First-principles data

third transition state in the aqueous cleavage of the Zr-N bond of ZrF3-NHZr(OH)3 (a cluster model of the oxidised surface of a nitride of Zr) by HF2⁻, 3 further explicit waters, etchant at 1 mol/L, a path on which the metal first binds the new group; at this point: Zr-N breaks | ωB97M-V/SMD//B3LYP-D4 | Zr(central)–N(leaving) Wiberg index 0.08